First-principles data

r2SCAN gives a nanosheet of NiBr<sub>2</sub> an ionization energy of 6.67 eV.

r2SCAN+rVV10 predicts that a nanosheet of Sb<sub>2</sub>Te<sub>3</sub> (R-3m) (thickness 1 layer) has an ionization energy of 5.04 eV.

LDA predicts that a (100)-oriented film of Ni<sub>2</sub>Y<sub>2</sub>Ge (thickness ≈ 8 Å, indices referred to the ordered cell) has a density of states within about 0.2 eV of the Fermi level of 0.724 states/eV per atom.

PBE+rVV10L gives a (010)-oriented Ta<sub>2</sub>O<sub>5</sub> surface (Cmmm) (6.6 Å slab) an ionization energy of 5.63 eV.

PBEsol predicts that a (11-20)-oriented 211 MAX phase AlV<sub>2</sub>C surface (5.8 Å slab) has a work function of 4.01 eV.

PBE predicts that Zn<sub>Al</sub> in CuAl (R-3m) (1 out of 16) has a lattice constant a of 2.777 Å, a lattice constant c of 12.38 Å, a mean distance from the doped site to its 12 nearest neighbours of 2.697 Å and a change in volume per atom of -0.422 %.

PBEsol predicts that HfTaZr2Ti4Si8 (Cm) has an energy of formation of -0.85 eV/atom.

LDA gives a (100)-oriented ScInO<sub>3</sub> surface (C2/m) (23.0 Å slab) (remark: doubtful: it includes the strain energy of another functional's geometry) a surface energy of 1.33 J/m2.

PW91 predicts that Sc9B3InSn2 (P-3m1) has a density of states within about 0.4 eV of the Fermi level of 0.467 states/eV per atom and an energy of mixing from Sc3BIn and Sc3BSn in the Pm-3m structure of -5.560 meV/atom.

PBEsol predicts that a (11-20)-oriented 2H-SiC surface (P6<sub>3</sub>mc) (H-capped slab of thickness 9.2 Å) has an ionization energy of 5.08 eV.

PBE predicts that a (11-20)-oriented ZnCdAsI surface (R3m) (6.6 Å slab) has an ionization energy of 5.31 eV.

PBE predicts that P<sub>O</sub> in hafnon (HfSiO<sub>4</sub>) (1 out of 24) has a lattice constant a of 6.734 Å, a lattice constant c of 6.113 Å, a mean distance from the doped site to its nearest neighbour of 2.069 Å and a change in volume per atom of 4.327 %.

PBE predicts that a neutral Si vacancy in MoSiC2 (P63mc) (32-atom cell, from the pure elements) (remark: doubtful: it includes the strain energy of another functional's geometry) has a defect formation energy of 3.91 eV.

PBEsol gives a (110)-oriented gamma-AlTi surface (P4/mmm) (5.9 Å slab) a surface energy of 1.88 J/m2.

PBE predicts that a (11-20)-oriented GaInNSb surface (P3m1) (3.9 Å slab) has an ionization energy of 4.74 eV.

PBE predicts that a (100)-oriented ordered Sn<sub>0.5</sub>Ge<sub>0.5</sub>O<sub>2</sub> surface (Cmmm) (13.1 Å slab) has an ionization energy of 7.94 eV.

PBEsol predicts that a (010)-oriented SbPO<sub>4</sub> surface (P2<sub>1</sub>/m) (10.9 Å slab) has an electron affinity of 3.33 eV.

PBEsol predicts that a (100)-oriented ordered Ta<sub>0.25</sub>Nb<sub>0.75</sub>N surface (Imm2) (7.4 Å slab) has a surface energy of 2.93 J/m2.

PW91 gives a (11-20)-oriented PtSeTe surface (P3m1) (7.8 Å slab) (remark: doubtful: it includes the strain energy of another functional's geometry) a surface energy of 0.87 J/m2.

mBJ predicts that Te<sub>I</sub> in paraelectric SbSI (1 out of 8) has a net spin moment of the cell of 1 μB and a largest spin moment on one atom of 0.474 μB.

PBEsol gives Ti<sub>2</sub>PbBaO<sub>6</sub> (I4mm) a density of 7.018 g/cm³, a mean distance to the nearest neighbour of 2.042 Å, a lattice constant a of 5.556 Å, a lattice constant c of 8.222 Å, a mean distance from Pb to its 8 nearest neighbours of 2.673 Å and a mean distance from Ba to its 8 nearest neighbours of 2.768 Å.

r2SCAN gives Cd<sub>5</sub>MgSe<sub>6</sub> (P3m1) a theoretical widest gap near the Fermi level of 1.305 eV and a theoretical gap between filled and empty levels of 1.305 eV.

PBE gives a nanosheet of ordered PtSe<sub>0.25</sub>S<sub>1.75</sub> (remark: doubtful) an electron affinity of 4.71 eV.

r2SCAN predicts that P substituting for S (site 3 of 5) in a sheet of HfSn2S5Se (20% P) (remark: doubtful) has a work function of 6.25 eV.

PBEsol predicts that a (001)-oriented γ-SnF<sub>2</sub> surface (P4<sub>1</sub>2<sub>1</sub>2) (8.2 Å slab) has a surface energy of 0.08 J/m2.

r2SCAN gives neutral v<sub>V</sub> in VSe<sub>2</sub> (P-3m1) (+1.5% biaxial strain in the (0001) plane, 24-atom supercell) a density of states within about 0.4 eV of the Fermi level of 0.542 states/eV per atom, a spin polarisation near the Fermi level of 18.60 %, a net spin moment of the cell of 2.765 μB and a largest spin moment on one atom of 1.159 μB.

rigid-ion Morse (force field) predicts that the (001) surface of TiO2-II (Pbcn) (7.3 Å film) has a surface energy of 1.72 J/m2. Measurements on TiO2 (rutile, P42/mnm) find a mean surface energy of 2.2 J/m² (surface enthalpy).

LDA predicts that a (010)-oriented NiRuSi<sub>2</sub> surface (Pmn2<sub>1</sub>) (16.4 Å slab) (remark: doubtful: it includes the strain energy of another functional's geometry) has a surface energy of 3.22 J/m2.

PBE predicts that a (10-10)-oriented TlSe surface (P6<sub>3</sub>/mmc) (17.9 Å slab) has a surface energy of 0.11 J/m2.

PBEsol predicts that a (11-20)-oriented ordered Ga<sub>0.4</sub>Al<sub>0.6</sub>As surface (R3m) (8.1 Å slab) has a theoretical band gap of 1.10 eV.

PBEsol gives a (11-20)-oriented ordered Cd<sub>0.4</sub>Hg<sub>0.2</sub>Zn<sub>0.4</sub>S surface (R3m) (4.0 Å slab) a surface energy of 0.30 J/m2.

PBE+rVV10L gives neutral Bi<sub>Sb</sub> in a sheet of BiSbTe<sub>3</sub> (20-atom supercell) a theoretical widest gap near the Fermi level of 0.880 eV and a theoretical gap between filled and empty levels of 0.880 eV.